At the HSE06 on r2SCAN geometries level, an O atom (neighbours Zn at 1.95 Å (which has 4 O), In at 2.14 Å (5 O), In at 2.14 Å (4 O); 2.79 Å from the defect) at an O vacancy holding one H (charge 0; as H on metal; the missing O was bonded to 3 In and 1 Zn; nearest metals Zn at 1.9 Å, In at 2.5 Å, Zn at 2.6 Å, In at 2.6 Å and In at 2.8 Å) in amorphous mixed oxide of indium, gallium and zinc in the atomic proportions 5:1:6 (remark: not checked against measurements; a learned potential made the glass; the structure isn't a minimum in HSE06; it may ionize in a larger cell; this form is never the stable one in HSE06) shows an isotropic ¹⁷O hyperfine coupling of -57.1 MHz, a principal ¹⁷O hyperfine value (smallest in size) of -42.4 MHz, a principal ¹⁷O hyperfine value (middle in size) of -42.7 MHz and a principal ¹⁷O hyperfine value (largest in size) of -86.4 MHz.

At the r²SCAN level, an O atom (neighbours Ga at 1.85 Å (which has 4 O), Zn at 1.90 Å (5 O), Zn at 1.92 Å (3 O); 2.61 Å from the defect) at an O vacancy holding two H (charge +1; as two H on metals; the missing O was bonded to 1 Ga and 2 Zn; nearest metals Zn at 1.8 Å, Ga at 2.2 Å, Zn at 2.5 Å, Zn at 3.3 Å and Ga at 3.7 Å) in underdense amorphous InGaZnO4 of density 5.53 g/cm³ (remark: a learned potential made the glass; the structure isn't a minimum in HSE06; this form is never the stable one in HSE06) shows an isotropic ¹⁷O hyperfine coupling of -22.4 MHz, a principal ¹⁷O hyperfine value (smallest in size) of 0.9 MHz, a principal ¹⁷O hyperfine value (middle in size) of 1.0 MHz and a principal ¹⁷O hyperfine value (largest in size) of -69.3 MHz.

According to HSE06 on r2SCAN geometries, an O atom (neighbours Zn at 1.92 Å (which has 4 O), Zn at 1.99 Å (4 O), Zn at 2.11 Å (4 O), In at 2.12 Å (4 O); 2.94 Å from the defect) at an O vacancy (charge +1; the missing O was bonded to 1 In and 3 Zn; nearest metals In at 2.2 Å, Zn at 2.4 Å, Zn at 2.5 Å, Zn at 2.6 Å and Zn at 3.3 Å) in a-InZnO (In:Zn = 1:2) (remark: not checked against measurements; a learned potential made the glass; the structure isn't a minimum in HSE06; it may ionize in a larger cell; this form is never the stable one in HSE06) has an isotropic ¹⁷O hyperfine coupling of -65.4 MHz, a principal ¹⁷O hyperfine value (smallest in size) of -50.4 MHz, a principal ¹⁷O hyperfine value (middle in size) of -50.8 MHz and a principal ¹⁷O hyperfine value (largest in size) of -95.0 MHz.

According to HSE06 on r2SCAN geometries, an O atom (neighbours Ga at 1.86 Å (which has 4 O), Ga at 1.92 Å (4 O), Zn at 2.15 Å (4 O), In at 2.39 Å (5 O); 3.26 Å from the defect) at an O vacancy (charge +1; the missing O was bonded to 1 In, 1 Ga and 1 Zn; nearest metals Ga at 1.9 Å, Zn at 2.0 Å, In at 2.6 Å, In at 3.1 Å and Ga at 3.4 Å) in amorphous In-Ga-Zn oxide (In:Ga:Zn = 1:2:1) (remark: not checked against measurements; a learned potential made the glass; this form is never the stable one in HSE06) has an isotropic ¹⁷O hyperfine coupling of -66.8 MHz, a principal ¹⁷O hyperfine value (smallest in size) of -57.9 MHz, a principal ¹⁷O hyperfine value (middle in size) of -58.0 MHz and a principal ¹⁷O hyperfine value (largest in size) of -84.4 MHz.

According to r²SCAN, an O atom (neighbours Ga at 1.86 Å (which has 4 O), Zn at 1.89 Å (3 O), Ga at 1.99 Å (5 O); 2.43 Å from the defect) at interstitial H (charge 0; as H on metal; nearest metals Zn at 1.7 Å, Zn at 1.9 Å, Zn at 2.7 Å, In at 2.8 Å and Zn at 2.8 Å) in amorphous mixed oxide of indium, gallium and zinc in the atomic proportions 1:3:2 (remark: a learned potential made the glass; this form is never the stable one in HSE06) has an isotropic ¹⁷O hyperfine coupling of -22.5 MHz, a principal ¹⁷O hyperfine value (smallest in size) of -5.2 MHz, a principal ¹⁷O hyperfine value (middle in size) of -5.4 MHz and a principal ¹⁷O hyperfine value (largest in size) of -57.0 MHz.

At the r²SCAN level, an O atom (neighbours Ga at 1.90 Å (which has 4 O), Ga at 1.91 Å (3 O), Zn at 2.05 Å (4 O), Zn at 2.30 Å (5 O); 2.41 Å from the defect) at an O vacancy (charge +1; the missing O was bonded to 2 Ga and 1 Zn; nearest metals Ga at 1.6 Å, Ga at 1.8 Å, Zn at 2.5 Å, Ga at 3.0 Å and Zn at 3.3 Å) in amorphous Ga-Zn oxide (Ga:Zn = 1:1) (remark: not checked against measurements; a learned potential made the glass; this form is never the stable one in HSE06) shows an isotropic ¹⁷O hyperfine coupling of -74.9 MHz, a principal ¹⁷O hyperfine value (smallest in size) of -65.0 MHz, a principal ¹⁷O hyperfine value (middle in size) of -65.2 MHz and a principal ¹⁷O hyperfine value (largest in size) of -94.3 MHz.

According to HSE06 on r2SCAN geometries, an O atom (neighbours Zn at 1.97 Å (which has 4 O), Zn at 1.98 Å (4 O), Zn at 2.02 Å (4 O), Zn at 2.05 Å (4 O); 2.67 Å from the defect) at interstitial H (charge 0; as H on metal; nearest metals Zn at 1.7 Å, Zn at 1.8 Å, Zn at 3.0 Å, Zn at 3.2 Å and Zn at 3.3 Å) in a-GaZnO (Ga:Zn = 1:5) (remark: a learned potential made the glass; this form is never the stable one in HSE06) has an isotropic ¹⁷O hyperfine coupling of -15.7 MHz, a principal ¹⁷O hyperfine value (smallest in size) of -2.9 MHz, a principal ¹⁷O hyperfine value (middle in size) of -3.1 MHz and a principal ¹⁷O hyperfine value (largest in size) of -41.0 MHz.

At the LAK on r2SCAN geometries level, an O atom (neighbours Ga at 1.85 Å (which has 3 O), Ga at 1.85 Å (4 O), Zn at 2.05 Å (4 O); 2.96 Å from the defect) at an O vacancy (charge +1; the missing O was bonded to 2 Ga and 2 Zn; nearest metals Ga at 1.8 Å, Zn at 1.9 Å, Ga at 2.4 Å, Zn at 2.4 Å and Ga at 3.5 Å) in amorphous mixed oxide of indium, gallium and zinc in the atomic proportions 1:3:6 (remark: not checked against measurements; a learned potential made the glass; this form is never the stable one in HSE06) shows an isotropic ¹⁷O hyperfine coupling of -56.3 MHz, a principal ¹⁷O hyperfine value (smallest in size) of -44.5 MHz, a principal ¹⁷O hyperfine value (middle in size) of -44.9 MHz and a principal ¹⁷O hyperfine value (largest in size) of -79.7 MHz.